Calculated properties

loss of one H atom from adsorbed CH2NH to the surface, forming CHNH* and H*, on Si-terminated Mo3Si(110) | RPBE//rev-vdW-DF2 (remark: not checked against measurements) | reaction energy relative to isolated adsorbed species, without coadsorbate interactions: 0.61 eV
N at the Σ9 (114)[1-10] symmetric tilt grain boundary in bcc Mo, interstitial, 1.19 solute atoms per nm² | DFT-r2SCAN | shortest N-Mo contact: 2.15 Å | q_Bader(N solute): -1.52 e | normal expansion relative to the clean grain boundary: 0.05 Å